| crystal | symmetry | system | method | formation energy with respect to competing phases (PBEsol) [meV/atom] |
|---|---|---|---|---|
| NiHg | Pm-3m, No. 221 | compare: mixture | PBEsol against the same mixture | 140 |